Simulation summary

Si (silicon), Co at a substitutional site, lowest formation energy configuration for each q | HSE06 | (-1/-2) charge transition level above the VBM at -1.5% hydrostatic volume change 0.941 eV | (-1/-2) charge transition level above the VBM at +1.5% hydrostatic volume change 0.909 eV | defect level E(-1/-2) − E_v in the most stable orientation, uniaxially stressed along [110] to -1% strain 0.918 eV | defect level E(-1/-2) − E_v in the most stable orientation, uniaxially stressed along [110] to +1% strain 0.918 eV
quartz (silicon dioxide) [No. 154], F-F pair (F_O–F_O), lowest formation energy configuration for each q | HSE06 (remark: the pair may not be bound; its two charges lie on unlike sites or axes; not checked against measurements) | (+2/0) charge transition level above the VBM at -1.5% hydrostatic volume change 3.377 eV | (+2/0) charge transition level above the VBM at +1.5% hydrostatic volume change 3.301 eV | (+2/0) charge transition level above the VBM at -2% biaxial strain in the (001) plane 3.425 eV | defect level E(+2/0) − E_v in the most stable orientation, uniaxially stressed along [100] to -1% strain 3.368 eV | defect level E(+2/0) − E_v in the most stable orientation, uniaxially stressed along [100] to +1% strain 3.300 eV
4H-SiC [P63mc], Cd on Si's site, in its lowest form at each charge | HSE06 (remark: not checked against measurements) | (0/-1) charge transition level above the VBM at -1.5% hydrostatic volume change 1.052 eV | (0/-1) charge transition level above the VBM at +1.5% hydrostatic volume change 1.029 eV | (0/-1) charge transition level above the VBM at -2% biaxial strain in the (001) plane 1.072 eV | (0/-1) charge transition level above the VBM at +2% biaxial strain in the (001) plane 0.843 eV | defect level E(0/-1) − E_v in the most stable orientation, uniaxially stressed along [100] to -1% strain 0.968 eV | defect level E(0/-1) − E_v in the most stable orientation, uniaxially stressed along [100] to +1% strain 0.948 eV
zinc-blende GaP [F-43m], Ge on P's site, in its lowest form at each charge | HSE06 (remark: not checked against measurements) | (0/-1) charge transition level above the VBM at -1.5% hydrostatic volume change 0.256 eV | (0/-1) charge transition level above the VBM at +1.5% hydrostatic volume change 0.267 eV | (0/-1) transition level above the valence band maximum under -2% biaxial (001) in-plane strain, for the lowest-energy orientation 0.240 eV | (0/-1) transition level above the valence band maximum under +2% biaxial (001) in-plane strain, for the lowest-energy orientation 0.189 eV | defect level E(0/-1) − E_v in the most stable orientation, uniaxially stressed along [110] to -1% strain 0.240 eV | defect level E(0/-1) − E_v in the most stable orientation, uniaxially stressed along [110] to +1% strain 0.249 eV
MgO [Fm-3m], N on O's site next to a vacancy of Mg, in its lowest form at each charge | HSE06 (remark: the supercell may bias an open shell's anisotropy; not checked against measurements) | (-1/-2) charge transition level above the VBM at -1.5% hydrostatic volume change 2.268 eV | (-1/-2) charge transition level above the VBM at +1.5% hydrostatic volume change 2.201 eV | (-1/-2) transition level above the valence band maximum under -2% biaxial (001) in-plane strain, for the lowest-energy orientation 2.257 eV | (-1/-2) transition level above the valence band maximum under +2% biaxial (001) in-plane strain, for the lowest-energy orientation 2.167 eV | defect level E(-1/-2) − E_v in the most stable orientation, uniaxially stressed along [110] to -1% strain 2.228 eV | defect level E(-1/-2) − E_v in the most stable orientation, uniaxially stressed along [110] to +1% strain 2.218 eV
β-Ga2O3 [C2/m], C on O's site next to Mg on Ga's site, in its lowest form at each charge | HSE06 (remark: the pair may not be bound; the supercell may bias an open shell's anisotropy; its two charges lie on unlike sites or axes; not checked against measurements) | (-1/-2) charge transition level above the VBM at -1.5% hydrostatic volume change 3.893 eV | (-1/-2) charge transition level above the VBM at +1.5% hydrostatic volume change 3.731 eV | (-1/-2) charge transition level above the VBM at +2% biaxial strain in the (001) plane 3.860 eV | defect level E(-1/-2) − E_v, uniaxially stressed along [100] to -1% strain 3.743 eV | defect level E(-1/-2) − E_v, uniaxially stressed along [100] to +1% strain 3.877 eV
C [Fd-3m], Al on C's site next to B on C's site, in its lowest form at each charge | HSE06 | (0/-1) charge transition level above the VBM at -1.5% hydrostatic volume change 2.307 eV | (0/-1) charge transition level above the VBM at +1.5% hydrostatic volume change 2.238 eV | (0/-1) transition level above the valence band maximum under -2% biaxial (001) in-plane strain, for the lowest-energy orientation 2.242 eV | (0/-1) transition level above the valence band maximum under +2% biaxial (001) in-plane strain, for the lowest-energy orientation 1.967 eV | defect level E(0/-1) − E_v in the most stable orientation, uniaxially stressed along [110] to -1% strain 2.271 eV | defect level E(0/-1) − E_v in the most stable orientation, uniaxially stressed along [110] to +1% strain 2.211 eV
sapphire (aluminum oxide), substitutional Ta on the Al site, lowest formation energy configuration for each q | HSE06 (remark: the supercell may bias an open shell's anisotropy; not checked against measurements) | (+1/0) charge transition level above the VBM at -1.5% hydrostatic volume change 5.561 eV | (+1/0) charge transition level above the VBM at +1.5% hydrostatic volume change 5.506 eV | (+1/0) charge transition level above the VBM at -2% biaxial strain in the (001) plane 5.529 eV | (+1/0) charge transition level above the VBM at +2% biaxial strain in the (001) plane 5.320 eV | defect level E(+1/0) − E_v in the most stable orientation, uniaxially stressed along [100] to -1% strain 5.548 eV | defect level E(+1/0) − E_v in the most stable orientation, uniaxially stressed along [100] to +1% strain 5.495 eV
ZnO (zinc(II) oxide), substitutional Co on the Zn site, lowest formation energy configuration for each q | HSE06 (remark: not checked against measurements) | (+1/0) charge transition level above the VBM at -1.5% hydrostatic volume change 1.086 eV | (+1/0) charge transition level above the VBM at +1.5% hydrostatic volume change 1.105 eV | (+1/0) charge transition level above the VBM at -2% biaxial strain in the (001) plane 1.053 eV | (+1/0) charge transition level above the VBM at +2% biaxial strain in the (001) plane 1.143 eV | defect level E(+1/0) − E_v in the most stable orientation, uniaxially stressed along [100] to -1% strain 1.078 eV | defect level E(+1/0) − E_v in the most stable orientation, uniaxially stressed along [100] to +1% strain 1.089 eV
zinc-blende SiGe [F-43m], Rh on Si's site, an ordered alloy, in its lowest form at each charge | HSE06 (remark: the same atoms are lower as another defect; the spin is unsure; not checked against measurements) | (0/-1) charge transition level above the VBM at -1.5% hydrostatic volume change 0.767 eV | (0/-1) charge transition level above the VBM at +1.5% hydrostatic volume change 0.787 eV | (0/-1) transition level above the valence band maximum under -2% biaxial (001) in-plane strain, for the lowest-energy orientation 0.572 eV | (0/-1) transition level above the valence band maximum under +2% biaxial (001) in-plane strain, for the lowest-energy orientation 0.539 eV | defect level E(0/-1) − E_v in the most stable orientation, uniaxially stressed along [110] to -1% strain 0.678 eV | defect level E(0/-1) − E_v in the most stable orientation, uniaxially stressed along [110] to +1% strain 0.677 eV
bromellite (beryllia), O vacancy, lowest formation energy configuration for each q | HSE06 (remark: not checked against measurements) | (+2/+1) charge transition level above the VBM at -1.5% hydrostatic volume change 3.877 eV | (+2/+1) charge transition level above the VBM at +1.5% hydrostatic volume change 4.042 eV | (+2/+1) charge transition level above the VBM at -2% biaxial strain in the (001) plane 3.710 eV | (+2/+1) charge transition level above the VBM at +2% biaxial strain in the (001) plane 4.101 eV | defect level E(+2/+1) − E_v, uniaxially stressed along [100] to -1% strain 3.920 eV | defect level E(+2/+1) − E_v, uniaxially stressed along [100] to +1% strain 3.986 eV
monoclinic zirconium dioxide, substitutional Pt on the Zr site, lowest formation energy configuration for each q | HSE06 (remark: the supercell may bias an open shell's anisotropy; not checked against measurements) | (+1/0) charge transition level above the VBM at -1.5% hydrostatic volume change 0.848 eV | (+1/0) charge transition level above the VBM at +1.5% hydrostatic volume change 0.908 eV | (+1/0) charge transition level above the VBM at -2% biaxial strain in the (001) plane 1.037 eV | (+1/0) charge transition level above the VBM at +2% biaxial strain in the (001) plane 0.812 eV | defect level E(+1/0) − E_v, uniaxially stressed along [100] to -1% strain 0.895 eV | defect level E(+1/0) − E_v, uniaxially stressed along [100] to +1% strain 0.849 eV
AlN (aluminum nitride), substitutional Ge on the Al site, lowest formation energy configuration for each q | HSE06 (remark: not checked against measurements) | (+1/-1) charge transition level above the VBM at -1.5% hydrostatic volume change 4.859 eV | (+1/-1) charge transition level above the VBM at +1.5% hydrostatic volume change 4.690 eV | (+1/-1) charge transition level above the VBM at -2% biaxial strain in the (001) plane 4.995 eV | (+1/-1) charge transition level above the VBM at +2% biaxial strain in the (001) plane 4.516 eV | defect level E(+1/-1) − E_v, uniaxially stressed along [100] to -1% strain 4.819 eV | defect level E(+1/-1) − E_v, uniaxially stressed along [100] to +1% strain 4.728 eV
CuAu-I ordered In0.5Ga0.5As [No. 115], vacancy-H pair (V_As–H_i), alloy with ordered site occupancies, energetically preferred defect structure taken separately for each charge | HSE06 (remark: not checked against measurements) | (+2/0) charge transition level above the VBM at -1.5% hydrostatic volume change 0.288 eV | (+2/0) charge transition level above the VBM at +1.5% hydrostatic volume change 0.398 eV | (+2/0) charge transition level above the VBM at -2% biaxial strain in the (001) plane 0.147 eV | (+2/0) charge transition level above the VBM at +2% biaxial strain in the (001) plane 0.476 eV | (+2/0) charge transition level above the VBM at -1% strain under uniaxial stress along [100] of the tetragonal cell, most favorable defect orientation 0.253 eV | (+2/0) charge transition level above the VBM at +1% strain under uniaxial stress along [100] of the tetragonal cell, most favorable defect orientation 0.344 eV
cubic calcium fluoride, H-H pair (H_i–H_i), lowest formation energy configuration for each q | HSE06 (remark: the pair may not be bound; not checked against measurements) | (+2/0) charge transition level above the VBM at -1.5% hydrostatic volume change 3.959 eV | (+2/0) charge transition level above the VBM at +1.5% hydrostatic volume change 4.064 eV | (+2/0) transition level above the valence band maximum under -2% biaxial (001) in-plane strain, for the lowest-energy orientation 3.880 eV | (+2/0) transition level above the valence band maximum under +2% biaxial (001) in-plane strain, for the lowest-energy orientation 4.052 eV | defect level E(+2/0) − E_v in the most stable orientation, uniaxially stressed along [110] to -1% strain 4.018 eV | defect level E(+2/0) − E_v in the most stable orientation, uniaxially stressed along [110] to +1% strain 4.050 eV
argutite (germania), F-N pair (F_O–N_O), lowest formation energy configuration for each q | HSE06 (remark: the supercell may bias an open shell's anisotropy; not checked against measurements) | (+1/0) charge transition level above the VBM at -1.5% hydrostatic volume change 1.685 eV | (+1/0) charge transition level above the VBM at +1.5% hydrostatic volume change 1.692 eV | (+1/0) charge transition level above the VBM at -2% biaxial strain in the (001) plane 1.712 eV | (+1/0) charge transition level above the VBM at +2% biaxial strain in the (001) plane 1.665 eV | defect level E(+1/0) − E_v, uniaxially stressed along [100] to -1% strain 1.699 eV | defect level E(+1/0) − E_v, uniaxially stressed along [100] to +1% strain 1.692 eV